Calculated properties

β-SrSi₂ (I4₁/amd) by PBE -> bulk modulus 53 GPa; vs measured: SrSi2 (SrSi2 type, P4332): bulk modulus 50.3 GPa
orthorhombic GeSi₂ (Imma) by GFN1-xTB (tight binding) -> bulk modulus 81 GPa
L12 Au₃Ni by EAM (force field) -> bulk modulus 164 GPa
rhombohedral VTi₄N₅ (R-3m) by MACE-MPA-0 (machine-learned potential) -> bulk modulus 240 GPa
tetragonal PtIr₆Fe (P4/mmm) by MACE-MPA-0 (machine-learned potential) -> bulk modulus 343 GPa
BiRuAl2O6 (R3) by PET-OMat-S (machine-learned potential) -> bulk modulus 163 GPa
K2TaBiO6 (P4/mmm) by PET-OMat-S (machine-learned potential) -> bulk modulus 116 GPa
tetragonal NiCoZrSi₂ (I-4m2) by PET-OMat-S (machine-learned potential) -> bulk modulus 167 GPa